{"compound": "ZrCo3B2", "space_group": "R-3m", "system": "Y substituting for Zr (site 1 of 2), 1 in 6", "method": "LDA", "remark": "doubtful: it includes the strain energy of another functional's geometry", "ΔE_sub [eV]": 0.74}